ordered TaGaOBr<sub>0.5</sub>Cl<sub>3.5</sub> (space group P1) was studied in r2SCAN+rVV10 (remark: doubtful: it includes the strain energy of another functional's geometry), where its energy of mixing from TaGaOCl4 and TaGaOBr4 in the C2 structure equals 0.664 meV/atom.

Within HSE, TaGaOBr3Cl (space group P1) (remark: doubtful: it includes the strain energy of another functional's geometry) is found to have an energy of mixing from TaGaOCl4 and TaGaOBr4 in the C2 structure of -0.728 meV/atom.